unsupported 10-cation-layer (111) slab cleaved from ferroelectric o-HfO₂ (Pca21), polar axis c, with 1 × (OH⁻ added on the positive face and H⁺ added on the negative face) per 45 Å² cell / r²SCAN+rVV10 (remark: not checked against measurements) / mean cation Bader charge in cation layer 1 (counted from the polarization's positive face): 2.64 e / mean cation Bader charge in cation layer 2 (counted from the polarization's positive face): 2.66 e / mean cation Bader charge in cation layer 3 (counted from the polarization's positive face): 2.67 e / mean cation Bader charge in cation layer 4 (counted from the polarization's positive face): 2.66 e / mean cation Bader charge in cation layer 5 (counted from the polarization's positive face): 2.66 e / mean cation Bader charge in cation layer 6 (counted from the polarization's positive face): 2.66 e
freestanding (0001)-oriented film of wurtzite ZnO (P63mc, 6 cation layers thick), bare / r²SCAN+rVV10 (remark: not checked against measurements; the relaxation didn't fully converge; it may have no barrier to the lower form; only metastable) / mean cation Bader charge in cation layer 1 (counted from the polarization's positive face): 1.16 e / mean cation Bader charge in cation layer 2 (counted from the polarization's positive face): 1.25 e / mean cation Bader charge in cation layer 3 (counted from the polarization's positive face): 1.27 e / mean cation Bader charge in cation layer 4 (counted from the polarization's positive face): 1.27 e / mean cation Bader charge in cation layer 5 (counted from the polarization's positive face): 1.28 e / mean cation Bader charge in cation layer 6 (counted from the polarization's positive face): 1.33 e